Relaxed structures from a DFT study of the aqueous oxidation of the Si-Si bond of SiH(OSiH3)(SiH3)-SiH3 (a cluster model of silicon's native oxide) by H2O2 with HF; 3 further explicit waters, its parts already together

They can include metastable forms and fragments. Learned potentials proposed many of the starting structures.

The reactants' complex (1 F, 19 H, 6 O and 4 Si atoms, singlet), relaxed in B3LYP-D4 in a continuum of water:
30
pbc="F F F"
Si 2.917 0.569 1.648
O 1.282 0.337 1.453
Si -0.106 1.278 1.586
Si -0.467 2.39 -0.453
Si -1.838 -0.111 2.355
O 2.644 -1.494 -1.87
O 2.186 -0.149 -2.123
F -0.053 -0.753 -3.497
O -3.073 0.185 -0.797
O 0.807 -2.023 0.074
O -1.253 -1.631 -1.648
H 3.407 1.551 0.653
H 3.179 1.075 3.016
H 3.568 -0.743 1.445
H 0.153 2.314 2.628
H -0.543 1.45 -1.595
H -1.723 3.182 -0.377
H 0.664 3.328 -0.693
H -3.111 0.654 2.403
H -2.009 -1.312 1.502
H -1.508 -0.562 3.735
H -3.884 -0.234 -0.469
H 1.396 -0.297 -2.698
H 2.05 -1.783 -1.13
H -0.579 -1.777 -0.936
H -3.365 0.735 -1.541
H 0.835 -2.813 0.636
H 0.951 -1.258 0.673
H -0.615 -1.137 -2.675
H -1.91 -0.968 -1.304

The products' complex (1 F, 19 H, 6 O and 4 Si atoms, singlet), relaxed in B3LYP-D4 in a continuum of water:
30
pbc="F F F"
Si 2.923 -0.278 -1.056
O 1.274 -0.432 -1.177
Si 0.005 -1.389 -0.732
Si 0.616 -3.657 -0.815
Si 0.152 -0.994 2.353
O 0.083 2.221 -1.609
O -0.458 -0.977 0.804
F -1.935 2.432 2.213
O -2.764 0.718 0.763
O 0.504 2.889 1.029
O -2.606 1.818 -1.655
H 3.552 -1.603 -1.272
H 3.267 0.229 0.293
H 3.356 0.681 -2.094
H -1.129 -1.032 -1.606
H -0.523 -4.496 -0.359
H 0.971 -4.03 -2.209
H 1.786 -3.905 0.066
H 0.836 -2.287 2.588
H 1.113 0.122 2.511
H -0.992 -0.828 3.275
H 0.501 1.345 -1.685
H -2.069 0.029 0.758
H -0.337 2.734 1.511
H -2.755 1.098 -0.166
H -2.314 1.687 1.59
H 1.134 2.267 1.425
H 0.244 2.476 -0.667
H -1.623 1.963 -1.709
H -2.811 1.194 -2.368

An intermediate (1 F, 19 H, 6 O and 4 Si atoms, singlet), relaxed in B3LYP-D4 in a continuum of water:
30
pbc="F F F"
Si 0.976 -3.038 -1.184
O 1.045 -1.464 -0.724
Si -0.069 -0.061 -0.711
Si -0.76 -0.131 -2.957
Si -1.541 -0.962 0.903
O -2.483 1.637 -0.525
O -1.039 1.73 -0.482
F -0.481 3.576 -1.939
O 1.29 0.682 2.998
O 2.511 -0.924 1.498
O -0.107 2.48 1.948
H -0.427 -3.53 -1.182
H 1.535 -3.219 -2.549
H 1.773 -3.85 -0.231
H 1.033 0.874 -0.373
H -2.141 0.38 -3.164
H -0.714 -1.524 -3.486
H 0.149 0.685 -3.812
H -2.76 -1.544 0.276
H -1.992 0.015 1.93
H -0.867 -2.08 1.624
H -2.743 2.04 0.321
H -0.477 2.25 1.053
H -0.713 2.794 -1.33
H 0.7 0.153 3.563
H 1.777 0.028 2.33
H 2.034 -1.153 0.656
H 3.361 -0.547 1.223
H 0.71 1.418 2.511
H 0.421 3.283 1.815
